crystal & case & functional & remark & hafnium-177 hyperfine interaction tensor eigenvalue closest to zero [MHz] & intermediate-magnitude principal value of the ¹⁷⁷Hf hyperfine tensor [MHz] & ¹⁷⁷Hf A-tensor eigenvalue of largest magnitude [MHz] \\
\hline
baddeleyite-type HfO2 & C–F defect pair (C_O–F_i), charge 0, spin 1/2, on the O site with 3 Hf at a mean 2.08 Å, about C1 symmetry, nucleus: Hf with 7 O at 2.09 to 2.27 Å and 1 C at 2.21 Å, 2.21 Å from the atom with the most spin & HSE06 & a lower, rearranged state exists; the isotropic part lacks core polarization & -15.1 & -16.2 & -16.9 \\